We ran SOGGA on RbMgAuTe2 (Cmme) (remark: doubtful) and found that its hole mass (harmonic mean over directions) is 0.553 m_e.